Calculated properties

Crystal & Case & Method & Remark & N$_{broken}$ (back bonds, per cell) \\
\hline
initially bare cubic TaN(100), after replacing 10.4 N per nm² by O & 0.77 nm² surface cell & r²SCAN+rVV10 & a rebuilt layer, which a real surface needn't reach; the starting surface has a lower form & 8 \\